Computed values

Formula, Space group, System, Theory, Remark, Result
diamond-cubic Ge, Fd-3m, "S on Ge's site, charge +1, 1 unpaired electron, no free-carrier scattering", r2SCAN + T-matrix and Boltzmann transport, this method missed its lab check on dopants that give free carriers; leaves out scattering by the defect's spin or reorientation; sensitive to a small gap between the defect's levels, defect density required to reduce the lattice thermal conductivity by 10% at 300 K 6.7e+18 per cm³; defect density required to reduce the lattice thermal conductivity by 50% at 300 K 1.1e+20 per cm³
wurtzite AlN, P63mc, "Ta on Al's site, charge +2, no free-carrier scattering, averaged over directions", r2SCAN + T-matrix and Boltzmann transport, this method missed its lab check on dopants that give free carriers; the defect's scattering is probably a little low, "phonon thermal conductivity at 300 K and a defect density of 1 × 10¹⁷ cm⁻³ 341 W m⁻¹ K⁻¹; phonon thermal conductivity at 300 K and a defect density of 1 × 10¹⁸ cm⁻³ 319 W m⁻¹ K⁻¹; kL (300 K, defect conc. 1e19 cm⁻³) 238 W m⁻¹ K⁻¹; κ_latt(300 K) at a defect concentration of 1×10²⁰ cm⁻³ 104 W m⁻¹ K⁻¹; 300 K lattice thermal conductivity at a defect density of 1E21 cm-3 26.6 W m⁻¹ K⁻¹"
amorphous SiO2 with 4.1 OH per nm², -, "etch step (*O)3SiF + HF(g) + iPrOH(g) → (*O)2SiF2 + *OH + CH3(CH(CH3)(OH))(g) (HF breaking the Si-O back bond, with iPrOH as the proton's relay), at the Si that starts bonded to F at 1.58, O at 1.60, O at 1.61 and O at 1.63 Å, whose 1.61 Å bond breaks, 1.45 nm² cell", RPBE//r2SCAN+rVV10, "r2SCAN+rVV10 missed its lab check on barriers; one patch of a glass that a learned potential made; one site of one small amorphous model; the reference surface relaxed to a lower form; the surface is metastable, as it has a lower form", E_act (adsorbed reactants → TS) 0.96 eV; energy of the transition state with respect to the infinitely separated reactants 0.75 eV; reverse barrier from the adsorbed products 2.23 eV
surface reaction HI(ads) → H(ads) + I(ads) on Co/Si-terminated CoSi(100), -, -, rev-vdW-DF2, not checked against measurements, reaction energy with each species adsorbed separately -1.03 eV
intermetallic NiGa, Pm3̄m, glide on (110) with slip vector 1/2[11̄1], RPBE on r2SCAN geometries, not checked against measurements, "γ-surface energy at the full slip vector, atoms relaxed only perpendicular to the slip plane 422 mJ/m²"
"Si-terminated MnP-type NiSi(001) with 15.6 O atoms per nm², deposited at random and annealed", -, "mean of 2 samples, cut with its top layer 0.59 Å above the next (Ni) layer, 103 Å² surface cell", DFT-r2SCAN, the bare face reconstructs in this cell, average interfacial Ni-O bond length (added atoms to substrate) 1.99 Å; average interfacial Si-O bond length (added atoms to substrate) 1.65 Å
"a-InGaZnO₄ (low density, 5.53 g/cc)", -, "O atom (bonded to 1 In, 1 Ga and 2 Zn; 2.50 Å from the defect) at interstitial H (charge -1; as H on metal; nearest metals Zn at 1.7 Å, Ga at 1.8 Å, Zn at 2.2 Å, Ga at 2.9 Å and Ga at 3.1 Å)", HSE06 on r2SCAN geometries, such values missed their lab check; a learned potential made the glass; usually not the lowest form at this charge, ¹⁷O quadrupole coupling constant (C_Q) 3.64 MHz
Al at the Σ11 (332)[1-10] symmetric tilt grain boundary in fcc Cu, -, "substituting for Cu 3.6 Å from the boundary plane, one solute atom per 1.20 nm²", DFT-r2SCAN, this method missed its lab check, energy of the segregated solute minus that of the solute on a substitutional site in bulk Cu -0.02 eV
gas-phase reaction WCl6 + HF → WFCl5 + HCl, -, -, ωB97M(2)//PBE0-D3(BJ), -, enthalpy change of the reaction at 298 K -25.3 kJ mol⁻¹
La₂Ir₃Ge₅ (lanthanum iridium germanide), Ibam, "r2SCAN structure, axes c < a < b", r2SCAN + Boltzmann transport with a constant mean free path, "this method missed its lab check; the bands' parts of the mean Hall coefficient nearly cancel, so unequal scattering could change even its sign", apparent carrier concentration from the magnitude of the mean Hall coefficient at 295 K 1.73 ×10²² cm⁻³; μH/λ at 295 K (mean free path λ in nm) 1.09 cm2/V·s
gaseous HfBr4⁻, -, "doublet, anion of: hafnium tetrabromide", ωB97X-D3(BJ), -, ZPE 0.073 eV; ω_min (harmonic) 35 1/cm; highest harmonic frequency 235 1/cm
substitutional defect Mn_W in an unsupported 2H-WSe₂ sheet one monolayer thick, -, -, rev-vdW-DF2, -, stable charge state at midgap Fermi level 0.00 e
an isolated pair of neutral Ni and Sr atoms, -, "lowest electronic state found, spin-unrestricted", scalar-relativistic r2SCAN, -, net unpaired electron count at an internuclear distance of 1.2 Å 0.00; net unpaired electron count at an internuclear distance of 1.3 Å 0.00; net unpaired electron count at an internuclear distance of 1.4 Å 0.00; net unpaired electron count at an internuclear distance of 1.5 Å 0.00; net unpaired electron count at an internuclear distance of 1.6 Å 0.00; net unpaired electron count at an internuclear distance of 1.8 Å 0.00
amorphous In-Ga-Zn-O (In:Ga:Zn = 2:1:1), -, "In atom (bonded to 6 O; to 7 O without the defect; 3.61 Å from the defect) at an O vacancy (charge 0; the missing O was bonded to 3 In and 1 Zn; nearest metals Zn at 1.8 Å, In at 1.9 Å, In at 2.1 Å, In at 2.2 Å and In at 3.6 Å)", DFT-r2SCAN, not checked against measurements; a learned potential made the glass; includes a lasting rearrangement of the glass; with the core hole its sign may differ, initial-state In 1s binding energy relative to the average for indium in the defect-free film -0.46 eV; initial-state In 1s core-level shift (CLS) from the same atom's binding energy in the pristine structure -0.23 eV
gas-phase ion-pair formation e⁻ + In(vinyl)2 → In(vinyl)⁺ + C2H3⁻ + e⁻, -, -, PBE0-D3(BJ)//ωB97X-D3(BJ), not checked against measurements, thermochemical onset at 0 K 8.26 eV
reaction MoHCp(CO)3* → MoCp(CO)3* + H* on Mo(110), -, -, optB88-vdW//rev-vdW-DF2, the same calculation in rev-vdW-DF2 missed its lab check; it probably has a faster way to split, activation energy from the adsorbed reactant 0.01 eV; transition-state energy referenced to the vapor-phase reactant -5.22 eV
"oxygen interstitial defect in a-Ga-Zn-O, Ga/Zn = 5/1", -, "at a site where it rests at charge 0 as a peroxide ion, with O bonded to Ga at 1.88 Å, Zn at 2.33 Å, and O bonded to Ga at 1.96 Å, Zn at 2.05 Å", DFT-HSE06, "a learned potential made the glass; not checked against measurements, and a related check on crystals missed; a single hole may be bound too weakly; one site in one model", effective U parameter (correlation energy) -0.96 eV
amorphous HfO2 with 6.7 OH per nm², -, "reaction O-H* + HfCp2Me2 → O-Hf(C5H5)Me2* + CpH (HfCp2Me2 = bis(cyclopentadienyl)dimethylhafnium) at a full inhibitor layer of (dimethylamino)trimethylsilane (bound by SiMe3(NMe2) + H* → SiC3H9* + C2H7N; 2.5 per nm²), less one molecule per cell,, 1.19 nm² cell", ωB97M-V//r2SCAN+rVV10, not checked against measurements; one patch of a glass that a learned potential made, reaction energy from the separated reactants to the adsorbed products -1.28 eV; net reaction energy with reactants and products at infinite separation -0.82 eV
"hydroxylated (1̄11) surface of monoclinic ZrO₂, bearing 4.5 bridging OH groups per square nanometre", -, "reaction O-H* + O-Hf(C5H5)(NMe2)2* → (O)2Hf(C5H5)(NMe2)* + HNMe2 (later ligand exchange; following O-H* + HfCp(NMe2)3 → O-Hf(C5H5)(NMe2)2* + HNMe2; the grafted Hf is bonded to two O of the surface), 1.33 nm² cell", HSE06-D3(BJ)//r2SCAN+rVV10, not checked against measurements, "ΔE_rxn (separated products) 0.41 eV; energy of reaction to the separated products, best of the sites examined 0.26 eV; reaction energy to the adsorbed products, before desorption -0.04 eV; product desorption energy 0.45 eV"
gaseous YCl2(NHMe)⁻, -, "doublet, anion of: dichloro(methylamido)yttrium", ωB97X-D3(BJ), -, ZPE 1.478 eV
indium monophosphide (InP), F4̄3m, "nitrogen on a phosphorus site at a coherent twin boundary (CTB) on (111), a rotation twin, charge 0", r2SCAN (VASP), -, V_rel (far from the fault) -24.9 Å³
gas-phase reaction AlH2(CH3) → Al(CH3) + H2, -, -, transition-state theory on CCSD(T)//PBE0-D3(BJ) with Lindemann falloff, the same calculation in ωB97M-V missed its lab check on main-group rates, log10 k (s⁻¹) at 300 °C in 100 Pa N₂ -12.7
V adatom on a free-standing 1H-MoSe₂ monolayer containing a single top-layer Se vacancy, -, where it lands from below, r2SCAN+rVV10, this method missed its lab check, "z − z_mid, with z_mid the mid-plane of the sheet -3.04 Å"
N at the (101̄2)[12̄10] symmetric tilt grain boundary of hcp Ru, -, one solute atom per 0.69 nm², DFT-PBEsol, only its sign in r2SCAN was checked against measurements, "change in Griffith work of interfacial separation per solute atom (Rice-Wang, negative if embrittling), solute at the energetically preferred site on either fracture surface -1.62 eV"
gas-phase dissociative ionization e⁻ + TaMeCl4 → TaMeCl3 + Cl⁺ + 2 e⁻, -, -, PBE0-D3(BJ)//ωB97X-D3(BJ), not checked against measurements, thermochemical onset at 0 K 16.83 eV
F-covered bixbyite In₂O₃(111) with 3.4 F atoms per nm², -, "reaction In* + 3 F* + 3 HCOOH(g) → In vacancy + In(HCOO)3(g) + 3 HF(g) at a top In atom (originally bonded to 3 O and 3 F), 1.78 nm² cell", HSE06-D3(BJ)//r2SCAN+rVV10, r2SCAN+rVV10 missed its lab check on which materials etch, overall ΔE per removed atom 4.79 eV
the aqueous cleavage of the Si-O bond of Si(OH)3-OSiH3 (a cluster model of SiO2) by OH⁻, -, "3 further explicit waters, etchant at 1 mol/L, associative path", ωB97M-V/C-PCM//B3LYP-D4, this method missed its lab check, Gibbs energy of activation at 25 °C taken as the largest increase from the reactants or any preceding minimum 52.2 kJ mol⁻¹; log10(k_Eyring/s⁻¹) per bond at 25 °C with 1 mol/L etchant 3.7
rock-salt magnesium monoxide, -, "Al substituting for Mg (Al_Mg), charge +1, no free-carrier scattering, 1e20 defects/cm³", PBEsol (partly with r2SCAN force constants) + T-matrix and Boltzmann transport, the same calculation in r2SCAN missed its lab check on dopants that give free carriers; the defect's scattering is probably a little low, ⟨τph-def⁻¹⟩ at 2 THz 0.069 ns⁻¹; ⟨τph-def⁻¹⟩ at 3 THz 0.34 ns⁻¹; ⟨τph-def⁻¹⟩ at 4 THz 1.2 ns⁻¹; ⟨τph-def⁻¹⟩ at 6 THz 17 ns⁻¹; ⟨τph-def⁻¹⟩ at 8 THz 62 ns⁻¹; ⟨τph-def⁻¹⟩ at 12 THz 70 ns⁻¹
an isolated pair of neutral Zn and Lu atoms, -, "lowest electronic state found, head-on collision, by centre-of-mass energy", scalar-relativistic Hartree-Fock, not checked against measurements, r_min(E = 1000 eV) 0.650 Å; r_min(E = 3000 eV) 0.4742 Å
monoclinic (P21/c) Hf0.5Zr0.5O2 with Nb on 6.25% of the cation sites and N on 3.12% of the anion sites, -, "stress-free, one quasi-random Hf15Zr15Nb2O62N2 cell", r2SCAN+rVV10, -, average Bader charge of Nb 2.78 e; average Bader charge of Hf 2.72 e; average Bader charge of Zr 2.67 e; average Bader charge of O -1.34 e; average Bader charge of N -1.61 e
free-standing (001) slab of polar orthorhombic (Pca21) Hf₀.₅Zr₀.₅O₂ with 6 cation layers, -, "polar axis c, Hf and Zr in alternate planes, at +3% biaxial strain, with 1 × (OH⁻ added on the positive face and H⁺ added on the negative face) per 28 Å² cell", one-shot HSE06 on r2SCAN+rVV10 orbitals and geometries, this method missed its lab check; sensitive to the arrangement of H; the k-mesh can miss a band edge, E_vac − E_VBM(bulk) at the positive polar surface 7.66 eV; ionization energy from the bulk VBM at the negative polar surface 6.96 eV
isolated neutral Ti–Cr diatomic system, -, "lowest electronic state found, spin-unrestricted", scalar-relativistic PBE0, unlike r2SCAN's, net unpaired electron count at an internuclear distance of 0.7 Å 0.00